When Ti5Pt4Al in P4/mmm, No. 123 is calculated with MACE-MPA-0 (machine-learned potential), the lowest optical phonon frequency at Γ (imaginary shown as negative) is 50.74 cm^-1.
When TiIr2B4 in Immm, No. 71 is calculated with PET-OMat-S (machine-learned potential), the lowest optical phonon frequency at Γ (imaginary shown as negative) is 117.9 cm^-1.
When MgHfF6 in P-31c is calculated with SevenNet-0 (machine-learned potential), the lowest optical phonon frequency at Γ (imaginary shown as negative) is 76.00 cm^-1.
When Hf5Mn4Cu in P4/mmm, No. 123 is calculated with GGA-PBEsol, the lowest optical phonon frequency at Γ (imaginary shown as negative) is 33.88 cm^-1.
When SrTaNiAs2 in I-4m2, No. 119 is calculated with r²SCAN, the lowest optical phonon frequency at Γ (imaginary shown as negative) is 68.37 cm^-1.
When IrCo2PtSi4 in Pmmm, No. 47 is calculated with PET-OMat-S (machine-learned potential), the lowest optical phonon frequency at Γ (imaginary shown as negative) is -119.0 cm^-1.
When ZnHg3S4 in R3m, No. 160 is calculated with PET-OMAD-S (machine-learned potential), the lowest optical phonon frequency at Γ (imaginary shown as negative) is 19.32 cm^-1.
We ran rVV10 on Pb2SSe in R3m, No. 160 and found that its lowest optical phonon frequency at Γ (imaginary shown as negative) is 39.42 cm^-1.